Calculated properties

Calculations on electron-impact cracking of ZrCl3(NiPr2) gas to ZrCl3⁺ + NiPr2 + 2e⁻ with B2GP-PLYP-D3(BJ)//ωB97X-D3(BJ) (remark: not checked against measurements) yield a thermochemical threshold energy at 0 K of 11.99 eV.
With r²SCAN on HSE06 geometries, we obtain for Se on Si's site in zinc-blende SiGe in F-43m (an ordered alloy, charge +1, spin 1/2, about Td symmetry, nucleus: Si with 4 Ge at 2.38 to 2.40 Å, 2.38 Å from the atom with the most spin, mean of 12 alike) a net spin on the atom (in its Voronoi cell) of 0.008 electrons.
With r2SCAN, we obtain for vacant O site near the boundary between SiO2 and GaN(1-100) (2-coordinated site (all Si) in amorphous SiO2, 4.5 Å away from interface 1) (remark: one site in one model; a metastable level in HSE06; not converged with the cell's size; the same calculation in HSE06 missed its lab check) a transition level above valence band of GaN (+2/+1) of 0.86 eV.
With HSE06, we obtain for a near-interfacial V_Si center in a SiO2-on-Si(111) stack (4.7 Å into Si from interface 2, 4-fold Si-coordinated site) (remark: one site in one model) a net spin moment (charge state 0) of 0.00 μB and a shortest distance across the vacancy, Si-Si (charge state 0) of 2.67 Å.
With harmonic transition-state theory on optB88-vdW//rev-vdW-DF2, we obtain for the reaction MoO2(acac)2* → MoO2(acac)* + acac* on Mo(321) precovered with 7.8 O per nm² (1.67 nm² cell, acac: acetylacetonate) (remark: the same calculation in rev-vdW-DF2 missed its lab check on clean surfaces' barriers; DFT didn't follow the whole path; may be too fast, as any rise to the separated fragments isn't counted) a log10 of the forward rate constant in s⁻¹ (200 °C) of 2.3, a log10 of the forward rate constant in s⁻¹ (300 °C) of 4.1, a log10 of the forward rate constant in s⁻¹ (400 °C) of 5.5 and a log10 of the reaction probability per collision from the gas (300 °C, if the layer doesn't block it) of 0.0.
With r²SCAN-D4/SMD//B3LYP-D4, we obtain for the cleavage of the Si–Br bond in the Si(SiH3)3–Br cluster model of halogen-etched silicon by OH⁻ in aqueous solution (with 3 extra water molecules treated explicitly, 1 mol L⁻¹ etchant, direct pathway involving no adduct) (remark: this method missed its lab check; the change with temperature is unreliable; rough, as its top isn't a saddle) a log10 of the Eyring rate per bond in s⁻¹ (80 °C, 1 mol/L of etchant) of 6.8.
With optB88-vdW//rev-vdW-DF2, we obtain for loss of a C atom from CCHCHCHCC* to the Pt(111) surface, leaving CCHCHCHC* + C* (remark: the same calculation in rev-vdW-DF2 missed its lab check) an activation barrier from the adsorbed reactant of 1.24 eV.
With HISS, we obtain for interstitial H next to interstitial O in monoclinic HfO2 in P21/c (net spin 1 μB at charge +2 and 0 μB at charge +1, in a metastable form at charge +2) (remark: the pair isn't bound at some charges; the carrier changes its orbital on the way; one charge is only metastable; the host also self-traps holes; such barriers missed their lab check, and real ones can be far lower) a classical capture barrier from the configuration-coordinate curves (hole capture at charge +1) of 0.13 eV.
With HSE06 on r²SCAN geometries, we obtain for orthorhombic Pmc2₁ MgZnO2 with Sb at 2.6×10²¹ cm⁻³ on 12.5% of Mg sites (ordered alloy host, neutral dopants in a periodic supercell, lattice fixed at undoped r2SCAN values, Cs site, without spin-orbit coupling) (remark: not checked against measurements; the host is distorted throughout the cell; another form is close in energy, and other methods may prefer it) a computed mean energy of the second-lowest majority-spin impurity band in the gap (above the valence band edge) of 3.50 eV, a computed bottom of the second-lowest majority-spin impurity band in the gap (above the valence band edge) of 3.45 eV, a computed top of the second-lowest majority-spin impurity band in the gap (above the valence band edge) of 3.56 eV, a filling of the second-lowest majority-spin impurity band in the gap of 100 %, a share on Sb of the second-lowest majority-spin impurity band in the gap of 54 % and a share on Sb's neighbors of the second-lowest majority-spin impurity band in the gap of 27 %.
Calculations on CH3CH(ads) → CH2CH(ads) + H(ads) on Al-terminated NiAl(100) with harmonic transition-state theory on optB88-vdW//rev-vdW-DF2 (remark: the same calculation in rev-vdW-DF2 missed its lab check on barriers) yield a log10 of the forward rate constant in s⁻¹ (200 °C) of 3.9, a log10 of the forward rate constant in s⁻¹ (300 °C) of 5.5, a log10 of the forward rate constant in s⁻¹ (400 °C) of 6.6 and a log10 of the backward rate constant in s⁻¹ (300 °C, per site at unit coverages) of 2.9.
Calculations on the reaction RhCp(CO)2(g) + 11/8 O2(g) → Rh(s) + 3/4 CpH(g) + 5/4 CO2(g) + 2 CO(g) + 1/4 H2O(g) with ωB97M(2) with measured sublimation enthalpies (remark: the same calculation in ωB97M-V missed its lab check) yield a reaction enthalpy at 298 K of -4.95 eV.
With PBEsol, we obtain for the band of the symmetric Ru-C stretch of CH2 bonded to C and three Ru (mixed with the skeletal bend at Ru bonded to C and 9 Ru; one mode per cell) at the reacting site before the step ZnEt* → Zn* + Et* (earlier: ZnEt2 dissociates at its bond to Et) on bare Ru(0001) surface (in-plane cell area of 1.0 nm²) (remark: such values missed their lab check in r2SCAN+rVV10) a harmonic wavenumber of 381 cm-1.